clean copper (111) surface, isopropoxodimethylaluminium adsorbed on a full inhibitor layer of acetylacetone (enol) (bound by Hacac → C5H7O2* + ½ H2; 2.7 per nm²), 1.48 nm² cell, gas at 10 Pa
functional: transition-state theory on rev-vdW-DF2//r2SCAN+rVV10
remark: not checked against measurements; the inhibitors move aside, over an unknown barrier; with estimated vibrations
log10 of the equilibrium fractional coverage of the molecular (non-dissociated) precursor state at 250 °C, ignoring its reactions: -3.7

a-Si₃N₄ with 4.3 NH₂/nm² and 4.3 NH/nm², HfCl4 adsorbed on a full inhibitor layer of (3-aminopropyl)triethoxysilane (bound by APTES → SiC9H22NO3* + H*; 1.7 per nm²), less one molecule per cell,, 1.16 nm² cell, gas at 10 Pa
functional: transition-state theory on optB88-vdW//r2SCAN+rVV10
remark: not checked against measurements; one patch of a glass that a learned potential made; the slab has a lower form; with estimated vibrations
log10 of the equilibrium fractional coverage of the molecular (non-dissociated) precursor state at 250 °C, ignoring its reactions: 0.0

a-HfO₂ with an OH site density of 6.7 sites/nm², HfCl4 adsorbed on a full inhibitor layer of dichlorodimethylsilane (bound by SiMe2Cl2 + H* → SiC2H6Cl* + HCl; 3.3 per nm²), less one molecule per cell,, 1.19 nm² cell, gas at 10 Pa
functional: transition-state theory on r2SCAN+rVV10
remark: not checked against measurements; one patch of a glass that a learned potential made; with estimated vibrations
log10 of the equilibrium fractional coverage of the molecular (non-dissociated) precursor state at 250 °C, ignoring its reactions: -2.3

clean tungsten (110) surface, tetrakis(dimethylamido)hafnium adsorbed on a full inhibitor layer of butyltrihydroxysilane (bound by Si(nBu)(OH)3 → SiC4H11O3* + ½ H2; 5.4 per nm²), 1.48 nm² cell, gas at 10 Pa
functional: transition-state theory on r2SCAN+rVV10
remark: not checked against measurements; with estimated vibrations
log10 of the equilibrium fractional coverage of the molecular (non-dissociated) precursor state at 250 °C, ignoring its reactions: -10.5

clean ruthenium (0001) surface, tetrakis(dimethylamido)hafnium adsorbed on a full inhibitor layer of butyl(dimethylamino)dimethylsilane (bound by SiMe2(nBu)(NMe2) → SiC8H20N* + ½ H2; 1.9 per nm²), less one molecule per cell,, 1.57 nm² cell, gas at 10 Pa
functional: transition-state theory on optB88-vdW//r2SCAN+rVV10
remark: not checked against measurements; the inhibitors move aside, over an unknown barrier; with estimated vibrations
log10 of the equilibrium fractional coverage of the molecular (non-dissociated) precursor state at 250 °C, ignoring its reactions: -0.1

a-SiO₂ with an OH site density of 4.1 sites/nm², (cyclopentadienyl)tris(dimethylamido)hafnium adsorbed on a full inhibitor layer of CF3COOH (bound by CF3COOH + OH* → C2O2F3* + H2O; 3.4 per nm²), less one molecule per cell,, 1.45 nm² cell, gas at 10 Pa
functional: transition-state theory on rev-vdW-DF2//r2SCAN+rVV10
remark: not checked against measurements; one patch of a glass that a learned potential made; the slab has a lower form; with estimated vibrations
log10 of the equilibrium fractional coverage of the molecular (non-dissociated) precursor state at 250 °C, ignoring its reactions: -9.8

bare (100) face of TiN, Mo(CO)6 adsorbed on a full inhibitor layer of aniline (bound by aniline → C6H6N* + ½ H2; 4.5 per nm²), 1.78 nm² cell, gas at 10 Pa
functional: transition-state theory on optB88-vdW//r2SCAN+rVV10
remark: not checked against measurements; with estimated vibrations
log10 of the equilibrium fractional coverage of the molecular (non-dissociated) precursor state at 250 °C, ignoring its reactions: -9.3

clean molybdenum (110) surface, Mo(CO)6 adsorbed on a full inhibitor layer of 3-hexyne (bound by hexyne → C6H9* + ½ H2; 3.3 per nm²), less one molecule per cell,, 1.54 nm² cell, gas at 10 Pa
functional: transition-state theory on optB88-vdW//r2SCAN+rVV10
remark: not checked against measurements; with estimated vibrations
log10 of the equilibrium fractional coverage of the molecular (non-dissociated) precursor state at 250 °C, ignoring its reactions: -9.7

clean platinum (111) surface, MoCl5 adsorbed on a full inhibitor layer of butanethiol (bound by BuSH → C4H9S* + ½ H2; 5.4 per nm²), 1.67 nm² cell, gas at 10 Pa
functional: transition-state theory on r2SCAN+rVV10
remark: not checked against measurements; each molecule is taken to wait as the bound ion; the adsorbed precursor is ionized, so this holds only at about one per cell; with estimated vibrations
log10 of the equilibrium fractional coverage of the molecular (non-dissociated) precursor state at 400 °C, ignoring its reactions: -3.1

amorphous WO3 with 4.1 OH per nm² (a model of tungsten's native oxide), H2O adsorbed on a full inhibitor layer of butylphosphonic acid (bound by BuPO3H2 + OH* → PC4H10O3* + H2O; 1.4 per nm²), 1.46 nm² cell, gas at 10 Pa
functional: transition-state theory on r2SCAN+rVV10
remark: this method missed its lab check on layers' densities and losses; one patch of a glass that a learned potential made
log10 of the equilibrium fractional coverage of the molecular (non-dissociated) precursor state at 250 °C, ignoring its reactions: -6.3

rutile SnO₂(110), hydroxylated (terminal OH: 4.7 nm⁻², bridging OH: 4.7 nm⁻²), bis(ethylcyclopentadienyl)ruthenium adsorbed on a full inhibitor layer of (dimethylamino)trimethylsilane (bound by SiMe3(NMe2) + H* → SiC3H9* + C2H7N; 2.3 per nm²), 1.29 nm² cell, gas at 10 Pa
functional: transition-state theory on r2SCAN+rVV10
remark: not checked against measurements; sensitive to the slab's thickness; with estimated vibrations
log10 of the equilibrium fractional coverage of the molecular (non-dissociated) precursor state at 250 °C, ignoring its reactions: -10.2

clean cobalt (0001) surface, tricarbonyl(trimethylenemethane)ruthenium adsorbed on a full inhibitor layer of trimethoxy(propyl)silane (bound by Si(nPr)(OMe)3 → SiC6H15O3* + ½ H2; 1.4 per nm²), 1.47 nm² cell, gas at 10 Pa
functional: transition-state theory on optB88-vdW//r2SCAN+rVV10
remark: not checked against measurements; it binds more strongly between the inhibitors; with estimated vibrations
log10 of the equilibrium fractional coverage of the molecular (non-dissociated) precursor state at 250 °C, ignoring its reactions: -8.0

bare (110) face of NiAl, (cyclopentadienyl)tris(dimethylamido)hafnium adsorbed, 0.92 nm² cell, gas at 10 Pa
functional: transition-state theory on r2SCAN+rVV10
remark: not checked against measurements; crowded by its periodic images
log10 of the equilibrium fractional coverage of the molecular (non-dissociated) precursor state at 250 °C, ignoring its reactions: -6.7

a-Al₂O₃ with an OH site density of 7.2 sites/nm², H2O adsorbed on a full inhibitor layer of acetylacetone (enol) (bound by Hacac + OH* → C5H7O2* + H2O; 3.6 per nm²), 1.11 nm² cell, gas at 10 Pa
functional: transition-state theory on rev-vdW-DF2//r2SCAN+rVV10
remark: r2SCAN+rVV10 missed its lab check on layers' densities and losses; one patch of a glass that a learned potential made; the slab has a lower form
log10 of the equilibrium fractional coverage of the molecular (non-dissociated) precursor state at 250 °C, ignoring its reactions: -4.7